Simulation summary

tetragonal TiHg2 [I4/mmm], (1 0 3) face by r²SCAN => work function φ 4.36 eV
triclinic Na8Mg9Al6SiP16 [P1] by HSEsol => average volume per atom 20.5 A^3/atom